Computed values

We ran PBEsol on Mo4GaSe8 (space group F-43m) (-1.2% biaxial strain in the (110) plane) and found that its maximum site-projected spin moment is 0.147 μ_B, its strain energy per atom is 0.674 meV/atom and its average in-plane stress (σ_xx + σ_yy)/2 (tensile > 0) is -1.573 GPa.